- 4H-silicon carbide, F–Cl defect pair (F(i)–Cl(C)), at the k site of C, total magnetic moment 0 μ_B for q = +2 and 1 μ_B for q = +1: HISS (remark: such values missed their lab check) emission width at 0 K (electron capture at charge +2) 0.28 eV, emission width at 0 K (hole capture at charge +1) 0.49 eV
- monoclinic hafnium oxide (space group P2_1/c), H–Sn defect pair (H(i)–Sn(Hf)), net spin moment: 1 μB for charge 0, 0 μB for charge -1, metastable defect configuration for charge 0: HSE06 (remark: one charge is never the lowest (negative U); it has rearranged away from the named sites; one vibration describes it poorly; the host also self-traps holes; such values missed their lab check) emission width at 0 K (hole capture at charge -1) 0.55 eV